HSE03 gives B2 PtAl a density of states within about 0.2 eV of the Fermi energy of 0.286 states/eV per atom and an average Fermi velocity of 10.88 10⁵ m/s.
GGA-PBEsol gives Na2CuRhCl6 [R3] a stiffness matrix element C13 of 11.96 GPa, a stiffness matrix element C33 of 13.80 GPa, a stiffness matrix element C44 of 5.76 GPa, a Poisson's ratio (Voigt–Reuss–Hill average) of 0.319, an isotropic aggregate V_P of 3.045 km s⁻¹ and a transverse sound velocity v_t of the polycrystalline aggregate of 1.569 km s⁻¹.
HSE predicts that Sn2Ge2STe2Se [Pm, No. 6] has a calculated bandgap of 0.77 eV.
GGA-PBEsol predicts that WRu2Si [P4/mmm] has a bulk modulus B_0 of 312 GPa.
r²SCAN gives YAsS2 [Cm] (remark: without LO-TO splitting) a highest Γ-point phonon frequency of 368 cm-1.
HSE predicts that SrCuAgGeS3Se [P1, No. 1] (remark: doubtful: this method may have relaxed the cell to another structure than the given one) has a calculated bandgap of 1.75 eV.
GGA-PBEsol gives Ba4SbICl4 [Cm, No. 8] a Θ_D (elastic) of 146.1 K.
GGA-PBEsol gives NbCo2Sn [Fm-3m] (remark: without LO-TO splitting) a highest Γ-point phonon frequency of 203 cm-1.